Simulation summary

InS (P-6m2), sheet, 2 layers by PBE+D3(BJ) → cleavage energy Ecl 0.30 J m⁻²
hexagonal Ga1 S1 (P-6m2), two-dimensional structure, 2 layers by r²SCAN+D3(BJ) → cleavage energy Ecl 0.28 J m⁻²